Calculated properties

Sr2Cd2In6O12Te [Fmm2]
functional: r2SCAN+D3(BJ)-ATM
remark: doubtful: it includes the strain energy of another functional's geometry
ΔH_mix relative to Sr4In6O12Te (I-43m) and Cd4In6O12Te (I-43m): 0.045 meV atom⁻¹